crystal, system, method, remark, thermodynamic transition level ε(+2/+1) relative to the valence band maximum of amorphous InGaZnO4 [eV], conduction band minimum of amorphous InGaZnO4 minus the (+2/+1) charge transition level [eV], thermodynamic transition level ε(+2/+1) relative to the valence band maximum of amorphous SiO2 [eV], conduction band minimum of amorphous SiO2 minus the (+2/+1) charge transition level [eV]
"V_O near the a-SiO2/a-InGaZnO4 interface, model 2", "5.5 Å deep in the a-InGaZnO4 layer measured from interface 2, bonded to 3 Ga and 1 In", HSE, one site in one model; one charge is only metastable; not converged with the cell's size; a lower structure may be missing; this method missed its lab check, 3.74, -1.11, 4.49, 2.98